At the r2SCAN+U+rVV10 level, KAg2VBr6 in P1 shows a magnetic moment at the V site of 1.88 μB.
According to r2SCAN, BaCe2CuS5 in I4/mcm has a theoretical band-gap energy of 0.20 eV.
According to r2SCAN+rVV10, CdYKSe₃ in Cmcm has an E_above_hull of 51 meV atom⁻¹, a cohesive energy per atom of 4.01 eV/atom and a crystallographic density D_x of 4.68 g/cm3.
At the r2SCAN level, ZnPtTi in Cmcm shows a density of states at the Fermi energy of 0.44 per eV per atom.
At the r2SCAN level, CuCs₂F₅ in P4/mmm shows an average Cs Bader charge of 0.93 e, an average Cu Bader charge of 1.73 e and an average F Bader charge of -0.72 e.
At the r2SCAN level, CaSc2Zn3 in P4/mmm shows an elastic modulus c11 of 92.6 GPa, an elastic modulus c12 of 48.1 GPa, an elastic modulus c13 of 46.6 GPa, an elastic modulus c33 of 98.0 GPa, an elastic modulus c44 of 52.2 GPa and an elastic modulus c66 of 63.9 GPa.
At the r2SCAN+U level, Ba2CuHgO4 in P4/mmm shows a Ba 5p orbital occupancy per atom of 5.9, a DOS-weighted average of E − E_VBM over occupied Ba 5p states of -11.53 eV, a Cu 3d orbital occupancy per atom of 9.2, a DOS-weighted average of E − E_VBM over occupied Cu 3d states of -3.86 eV, a Hg 5d orbital occupancy per atom of 9.6 and a DOS-weighted average of E − E_VBM over occupied Hg 5d states of -7.65 eV.
At the r2SCAN level, SrCaCu2F8 in I-4 shows an electron effective mass m_n* (density of states) of 23 m₀, a conduction-band effective DOS at 300 K of 2.8e+21 cm⁻³, an E(next same-spin CB) − E(lowest CB) of 3.20 eV, an energy offset to the CBM of the other spin channel of 0.06 eV, an effective hole mass of 34 m₀ and a m_dh* of 21 m₀.
According to r2SCAN, AlHg₂CuS₄ in I4̄ has an avg. Bader vol. (Cu) of 14.0 Å^3, an avg. Bader vol. (Hg) of 24.2 Å^3, an avg. Bader vol. (Al) of 5.4 Å^3 and an avg. Bader vol. (S) of 26.7 Å^3.
At the r2SCAN level, AlCuHf₂ in Amm2 shows a copper electric field gradient (V_zz) of 5.55 ×10²¹ V/m², a (V_xx − V_yy)/V_zz at the Cu site of 0.09, an absolute value of eQV_zz/h at the copper nucleus of 29.5 MHz, a highest-frequency Cu NQR line of 14.8 MHz, an aluminum electric field gradient (V_zz) of 2.86 ×10²¹ V/m² and a (V_xx − V_yy)/V_zz at the Al site of 0.07.
According to r2SCAN+rVV10, InAuSe₂ in P1̄ has an elastic modulus c11 of 64.7 GPa, an elastic modulus c12 of 23.7 GPa, an elastic modulus c13 of 16.1 GPa, an elastic modulus c22 of 55.8 GPa, an elastic modulus c23 of 14.6 GPa and an elastic modulus c33 of 45.3 GPa.
According to r2SCAN+rVV10, Tl₂SbSe₃ in C2/m has a bare plasma frequency ω_pl of 0.40 eV, a √⟨v_F²⟩ of 2.54 ×10⁵ m/s, a product of resistivity and mean free path of 830 ×10⁻¹⁶ Ω m², a minimum unscreened plasma frequency of 0.36 eV, a ħω_p (max) of 0.45 eV and a product of bulk resistivity and mean free path (ρ_0λ) along the optimal axis of 677 ×10⁻¹⁶ Ω m².